Calculated properties

With r2SCAN, we obtain for the complex formed by Ga substituting for Hf and Mg substituting for Hf (Ga(Hf)–Mg(Hf)) in ZrHfO4 [Pc] (an ordered alloy) (remark: some electrons of Ga_Hf–Mg_Hf(-5) may be the host's own; Ga_Hf–Mg_Hf(-5) may not be converged; the host may rearrange around Ga_Hf–Mg_Hf(-5); some electrons of Ga_Hf(-3) may be the host's own; the host may rearrange around Ga_Hf(-3)) a binding energy (positive if they attract) (Ga_Hf(-3) + Mg_Hf(-2) → Ga_Hf–Mg_Hf(-5)) of -0.63 eV.